Computed values

When neutral interstitial O in chalcopyrite AlCuS2 (space group No. 122) (32-atom supercell, referenced to the pure elements) is calculated with SevenNet-0 (machine-learned potential) (remark: doubtful), the formation energy is -0.92 eV. When a neutral native vanadium interstitial in tetragonal GeSiV2Zr2 (space group No. 99) (24-atom supercell, referenced to the pure elements) is calculated with PET-OMat-S (machine-learned potential), the formation energy is 4.37 eV. We ran LDA on a neutral Mn-site vacancy in tetragonal Mg3MnTe4 (space group No. 115) (32-atom supercell, referenced to the pure elements) (remark: doubtful: it includes the strain energy of another functional's geometry) and found that its formation energy is 0.93 eV. When neutral antisite Ge on the Si sublattice in orthorhombic ordered Si0.5Ge0.5 (space group No. 36) (Ge-rich chemical potentials, 32 atoms per supercell, biaxial ε∥ = +2.4% in (10-10)) is calculated with PW91 (remark: doubtful: it includes the strain energy of another functional's geometry), the formation energy is 0.05 eV. When a neutral Ta-site vacancy in WC-type NTa (N-rich limit, 36-atom supercell) is calculated with PBE, the formation energy is 1.06 eV. When a neutral S-site vacancy in orthorhombic BeCdSSe (space group No. 25) (32-atom supercell, referenced to the pure elements) is calculated with SevenNet-l3i5 (machine-learned potential), the formation energy is 2.21 eV. When a neutral Se-site vacancy in trigonal SSeTeZn3 (space group No. 156) (24-atom supercell, referenced to the pure elements) is calculated with PBEsol, the formation energy is 3.38 eV. When a neutral Sb-on-Te antisite (next to 3 Ge and 3 Te) in hexagonal GeSb2Te4 (space group R-3m) (28-atom cell, from the pure elements) is calculated with SevenNet-l3i5 (machine-learned potential), the formation energy is 0.38 eV. We ran PBE on a neutral C-site vacancy (site 1 of 4) in monoclinic C5Mo4Ti4 (space group No. 8) (26-atom supercell, referenced to the pure elements) and found that its formation energy is 1.98 eV. We ran PBE on neutral antisite Nb on the Mo sublattice in trigonal MoN4Nb2Ti (space group No. 156) (32-atom supercell, referenced to the pure elements) and found that its formation energy is -1.59 eV. When a neutral P vacancy in CaNiZnP2 (space group I-4m2) (25-atom cell, from the pure elements) is calculated with PBEsol, the formation energy is 0.24 eV. We ran r2SCAN on a neutral As-on-Sb antisite (site 2 of 4) in In3Al3As2Sb4 (space group P3m1) (48-atom cell, from the pure elements) and found that its formation energy is -0.43 eV. When a neutral native Zr interstitial in tetragonal CuSi2Zr (space group No. 129) (32-atom supercell, referenced to the pure elements) is calculated with r2SCAN (remark: doubtful: it includes the strain energy of another functional's geometry), the formation energy is 2.39 eV. When a neutral O-site vacancy (next to 2 Sc) in tetragonal Ba2O6ScTa (space group No. 123) (30-atom supercell, referenced to the pure elements) is calculated with PBE, the formation energy is 5.38 eV. We ran MACE-MPA-0 (machine-learned potential) on neutral antisite Cd on the Zn sublattice (site 1 of 3) in trigonal ordered Cd0.25Zn0.75S (space group No. 156) (32-atom supercell, referenced to the pure elements) and found that its formation energy is 0.43 eV. We ran PBE on a neutral native Mg interstitial in rhombohedral AlMg4Sb (space group No. 166) (24-atom supercell, referenced to the pure elements) (remark: doubtful: it includes the strain energy of another functional's geometry) and found that its formation energy is 0.60 eV. When a neutral Se-on-S antisite (next to 3 Mg and 1 Zn) in Mg2Zn2S3Se (space group P3m1) (32-atom cell, from the pure elements) is calculated with optB88-vdW (remark: doubtful: it includes the strain energy of another functional's geometry), the formation energy is 0.78 eV. When a neutral Si-site vacancy (site 3 of 7) in orthorhombic ordered Sn0.2Ge0.1Si0.7 (space group No. 44) (30-atom supercell, referenced to the pure elements) is calculated with PBEsol, the formation energy is 1.40 eV. We ran r2SCAN on a neutral Si vacancy (next to 3 Co and 6 Ti) in TiCoSi (space group P31m) (27-atom cell, from the pure elements) and found that its formation energy is 3.51 eV. We ran PBE+D4 on neutral interstitial O in trigonal Te (space group No. 154) (27-atom supercell, referenced to the pure elements) (remark: doubtful) and found that its formation energy is -0.44 eV. We ran r2SCAN on a neutral native Ta interstitial in body-centered cubic Ta (32-atom supercell, referenced to the pure elements) and found that its formation energy is 6.94 eV. When a neutral O-site vacancy in ilmenite-type MnNiO3 (40-atom supercell, referenced to the pure elements) is calculated with RPBE (remark: doubtful: it includes the strain energy of another functional's geometry), the formation energy is 2.87 eV. When a neutral native B interstitial in orthorhombic B2Ru2Th (space group No. 70) (30-atom supercell, referenced to the pure elements) is calculated with r2SCAN, the formation energy is 1.57 eV. When a neutral C vacancy (site 4 of 5) in SnSi4C5 (space group P3m1) (30-atom cell, from the pure elements) is calculated with MACE-MPA-0 (machine-learned potential), the formation energy is 2.27 eV.